We ran transition-state theory on optB88-vdW//r²SCAN+rVV10 on the reaction HfCp(NMe2)3 → C11H22HfN3* + H* (by C-H scission; HfCp(NMe2)3 = (cyclopentadienyl)tris(dimethylamido)hafnium) at a full inhibitor layer of iodoethane (bound by EtI → C2H4* + I* + ½ H2; 2.7 per nm²) on bare tungsten(110) (at a gas pressure of 10 Pa, in a 1.48 nm² simulation cell) (remark: not checked against measurements; a product has no bond to the surface, and might desorb; an unconfirmed saddle; the inhibitors move aside, over an unknown barrier; with estimated vibrations) and found that its log10 of the rate constant of the reverse reaction in s⁻¹ at 250 °C is 9.2.